formula, symmetry, theory, Pt–Zn nearest-neighbor distance [Å], Pt–Ga nearest-neighbor distance [Å], La–Zn nearest-neighbor distance [Å]
GaZn3Pt4La2, P-4m2, r2SCAN, 2.51, 2.55, 3.26